Formula, System, Functional, Bond length averaged over the stretching bonds [Å]
hydroxylated (101) face of α-cristobalite SiO2 with 4.9 OH nm⁻² present as single silanols, "band of the Hf-N stretch of N bonded to two C and Hf (mixed with the rock of CH3 bonded to N; symmetric N-C stretch of CH3 bonded to N; the higher in wavenumber of 2 such; one mode per cell) at the reacting site before the step O-Hf(C5H5)(NMe2)2* → O-HfH(C5H5)(NMe2)* + MeN=CH2 (earlier: HfCp(NMe2)3 binds at O-H and loses NMe2 as HNMe2), 1.6 nm² supercell", PBEsol, 2.006